Calculated properties

formula & space group & method & result \\
\hline
NdCoSi & P4/nmm & r²SCAN & density 6.56 g/cm³; energy above competing phases 14 meV/atom; states at Fermi level 0.14 per eV per atom \\
Hf$_5$ZrC$_6$ & C2/m & r²SCAN & energy of formation -1.07 eV/atom \\